Formula & Space group & Functional & Remark & Result \\
\hline
Sn4S2Se5Te & P3m1 & rVV10 & without LO-TO splitting & highest phonon wavenumber at q = 0 (without LO–TO splitting) 278 cm^-1 \\
Ruddlesden-Popper Ba$_{2}$ZrO$_{4}$ & #139 & r²SCAN & - & static dielectric constant 35.5 \\